formula & symmetry & theory & result \\
\hline
LaFeNi2 & R-3m & r²SCAN & unscreened Drude plasma energy 2.33 eV; unscreened plasma energy (minimum over polarisation directions) 1.42 eV; energy of the lowest-lying plasmon 8.71 eV; opaque-surface solar absorptance α$_{sol}$ 41 %; daylight transmission at 10 nm thickness 20 %; bandwidth of hyperbolic dispersion 0.00 eV \\
CsLuAgTe3 & Cmcm & r²SCAN+rVV10 & Fermi-level density of states g(E$_F$) in the presence of SOC 0.33 per eV per atom \\
AgMgCo2F8 & Amm2 & r²SCAN+U & electric field gradient (EFG) V$_{zz}$ at silver nuclei 20.7 ×10²¹ V/m²; quadrupole asymmetry parameter for silver 0.26; electric field gradient (EFG) V$_{zz}$ at magnesium nuclei 0.141 ×10²¹ V/m²; quadrupole asymmetry parameter for magnesium 0.83; magnitude of the Mg quadrupole coupling constant 0.679 MHz; highest nuclear quadrupole resonance frequency of magnesium 0.185 MHz \\
Ba$_2$F$_5$ & Ibam & r²SCAN & d ln μ/d ln V of the magnetic moment μ 0.08; modulus of hydrostatic compression 60.8 GPa \\
Au$_2$Rb$_2$Se$_4$Zr & C222 & r²SCAN+rVV10 & m$_h$* along a 0.52 m0; m$_h$* along c 0.58 m0; effective hole mass parallel to b 4.0 m0 \\
K$_3$RbSb$_2$Zn & P6$_3$/mmc & r²SCAN+rVV10 & average Bader volume of Rb 34.7 Å³; average Bader volume of K 25.4 Å³; average Bader volume of Zn 31.5 Å³; average Bader volume of Sb 64.4 Å³ \\
CoK$_2$N$_6$NaO$_{12}$ & Fm-3 & r²SCAN+U & average Bader volume of K 18.7 Å³; average Bader volume of Na 9.1 Å³; average Bader volume of Co 7.9 Å³; average Bader volume of N 6.8 Å³; average Bader volume of O 14.1 Å³ \\
Ga$_2$O$_{12}$RuSr$_6$ & C2/m & r²SCAN & effective mass of electrons at an angle of 8° to the crystallographic a axis 3.6 m0; electron m* (∥ b) 10 m0; effective electron mass at 8° to the ab-plane normal 16 m0 \\
Ag$_6$AlMg$_5$ & Immm & r²SCAN & average Bader volume of Mg 6.2 Å³; average Bader volume of Ag 28.0 Å³; average Bader volume of Al 12.5 Å³ \\
CoY$_2$ & C2/m & r²SCAN & electric field gradient (EFG) V$_{zz}$ at cobalt nuclei -2.79 ×10²¹ V/m²; quadrupole asymmetry parameter for cobalt 0.59; magnitude of the Co quadrupole coupling constant 28.4 MHz; highest nuclear quadrupole resonance frequency of cobalt 5.85 MHz \\
Y3Mg4Cu4 & Immm & r²SCAN & formation enthalpy -0.14 eV per atom \\
GaMgRu & Amm2 & r²SCAN & Ru 4d partial density of states at the Fermi level per eV per Ru atom 0.76; Ga 4s partial density of states at the Fermi level per eV per Ga atom 0.020; Ga 4p partial density of states at the Fermi level per eV per Ga atom 0.28 \\
AuO$_6$Tm$_3$ & P-1 & r²SCAN & effective mass of holes at an angle of 26° to [1−10] 1.4 m0; effective mass of holes at an angle of 19° to [1−1−1] 2.2 m0; hole effective mass at 16° from the a axis 4.3 m0 \\
Cu$_9$Mg$_2$Yb & P6$_3$/mmc & r²SCAN & bandwidth of hyperbolic dispersion 0.00 eV; average interband ε₂ between 800 and 2500 nm 55 \\
Ca3InGa & Cmcm & r²SCAN & DOS at E$_F$ 0.41 per eV per atom \\
CrB-type CoTh & - & r²SCAN & unscreened Drude plasma energy 5.41 eV; unscreened plasma energy (minimum over polarisation directions) 4.02 eV; energy of the lowest-lying plasmon 13.60 eV; negative of the ratio of the real to the imaginary part of the permittivity at 633 nm 0.02; opaque-surface solar absorptance α$_{sol}$ 37 %; daylight transmission at 10 nm thickness 15 % \\
HgCoF2 & R-3m & r²SCAN+U+rVV10 & on-site magnetic moment m_Co 2.65 μB; on-site magnetic moment m_F 0.08 μB \\
Pt$_3$PdCaB & P6/mmm & r²SCAN & stiffness coefficient c$_{11}$ 262 GPa; stiffness coefficient c$_{12}$ 122 GPa; stiffness coefficient c$_{13}$ 110 GPa; stiffness coefficient c$_{33}$ 296 GPa; stiffness coefficient c$_{44}$ 44.4 GPa \\
TiRh2Zn & P4/mmm & r²SCAN & n(Ti 3d) per atom summed over filled states 2.8; barycentre of the filled part of the Ti 3d band referenced to the Fermi energy -3.05 eV; n(Rh 4d) per atom summed over filled states 8.5; barycentre of the filled part of the Rh 4d band referenced to the Fermi energy -3.12 eV; n(Zn 3d) per atom summed over filled states 9.9; barycentre of the filled part of the Zn 3d band referenced to the Fermi energy -7.37 eV \\
Au$_3$Pd & Pmmn & r²SCAN & interband ε$_2$ at 3 eV 10; interband ε$_2$ at 5 eV 5.0 \\
PbO$_2$ (lead dioxide) & I4$_1$/amd & r²SCAN & n(Pb 6s) per atom summed over filled states 0.9; centre of gravity of the occupied Pb 6s states with respect to the top of the valence band -6.54 eV; n(Pb 6p) per atom summed over filled states 0.8; centre of gravity of the occupied Pb 6p states with respect to the top of the valence band -2.73 eV; n(O 2p) per atom summed over filled states 4.9; centre of gravity of the occupied O 2p states with respect to the top of the valence band -1.50 eV \\
PdPtScTi & F-43m & r²SCAN & wavelength at the reflectance minimum 480 nm; reflectivity at the dip 23 % \\
Br$_8$CeCsSn$_2$ & P-1 & r²SCAN+U shifted to the HSE06 gap & refractive index in the long-wavelength limit 1.83; optical dielectric constant 3.33; refractive index at 589 nm 1.87; long-wavelength Δn 0.084; double refraction for 589 nm light 0.097; ν$_d$ 26 \\
BiInS2 & P3m1 & HSE06 & calculated electronic band gap 1.58 eV \\
AgAs$_2$Sm & Pnma & r²SCAN & average Bader volume of Sm 18.4 Å³; average Bader volume of Ag 17.9 Å³; average Bader volume of As 24.5 Å³ \\
F$_6$GdRb$_3$ & C2 & r²SCAN & on-site magnetic moment m_Gd 6.84 μB \\
FrKPo$_2$ & P-6m2 & HSE06 & calculated minimum direct band gap 0.99 eV; bandgap calculated with spin–orbit coupling (SOC) 0.10 eV; calculated direct gap E$_g$,dir with spin-orbit coupling included 0.53 eV \\
LiUN2 & I41/amd & r²SCAN & Bader partial charge averaged over Li sites 0.88 e; Bader partial charge averaged over U sites 2.40 e; Bader partial charge averaged over N sites -1.64 e \\
SSn$_4$Te$_3$ & Pmn2$_1$ & r²SCAN+rVV10 & volume 30.8 Å3/atom \\
BaSrPb2Br8 & Pmmm & r²SCAN+rVV10 & magnitude of the Sr quadrupole coupling constant 6.54 MHz; highest nuclear quadrupole resonance frequency of strontium 1.08 MHz; electric field gradient (EFG) V$_{zz}$ at lead nuclei -0.71 ×10²¹ V/m²; quadrupole asymmetry parameter for lead 0.19 \\
Be$_3$Pd$_2$Rh & P4/mmm & r²SCAN & interband ε$_2$ at 0.5 eV 17; interband ε$_2$ at 0.75 eV 14; interband ε$_2$ at 1 eV 17; interband ε$_2$ at 1.25 eV 21; interband ε$_2$ at 1.5 eV 26; interband ε$_2$ at 2 eV 19 \\
Ga$_3$YZn$_4$ & P4/mmm & r²SCAN & DOS at E$_F$ 0.20 per eV per atom \\